crystal & system & functional & remark & initial-state indium 1s core-electron binding energy minus its mean value in the film without defects [eV] & initial-state ΔBE(In 1s) vs. the same atom without the defect [eV] \\
\hline
melt-quenched amorphous InGaZnO4 (quench rate 270 K/ps) & In atom (bonded to 4 O and 1 H; to 6 O without the defect; 1.92 Å from the defect) at an O vacancy holding one H (charge -1; as H on metal; the missing O was bonded to 1 In, 1 Ga and 2 Zn; nearest metals Zn at 1.7 Å, Zn at 1.8 Å, Ga at 1.8 Å, In at 2.6 Å and Zn at 3.3 Å) & DFT-r2SCAN & not checked against measurements; a learned potential made the glass; it may ionize in a larger cell; metals trap two of the electrons, and in HSE06 such forms are almost never as stable as charge +1; without the cell's charged background, about 0.2 eV higher per unit of positive charge; with the core hole its sign may differ & 0.50 & 0.28 \\